Simulation summary

melt-quenched amorphous InGaZnO4 (quench rate 270 K/ps), O atom (bonded to 2 In and 2 Zn; 2.87 Å from the defect) at interstitial H (charge -1; as a hydroxyl; nearest metals Zn at 2.6 Å, In at 2.7 Å, In at 2.7 Å, In at 2.7 Å and In at 2.9 Å) by LAK on r2SCAN geometries (remark: such values missed their lab check; a learned potential made the glass; it may ionize in a larger cell; metals trap two of the electrons, and in HSE06 such forms are almost never as stable as charge +1) => ¹⁷O QCC (C_Q) -1.62 MHz